rev-vdW-DF2 gives HfCl on the mixed hafnium/nitrogen-terminated HfN (100) surface a smallest bond length between Hf of the adsorbate and N of the surface of 2.06 Å, a shortest Hf_ads–Hf_surf distance of 3.09 Å, a smallest bond length between Cl of the adsorbate and Hf of the surface of 2.69 Å and a Hf–Cl bond length in the adsorbate of 2.48 Å.